First-principles data

hybrid DFT (HSE06) run on monoclinic As2BiP3Y6 (C2) (remark: doubtful: it includes the strain energy of another functional's geometry) finished: ΔE_mix vs. C2/m Y6As5Bi and C2/m Y6P5Bi = 4.781 meV atom⁻¹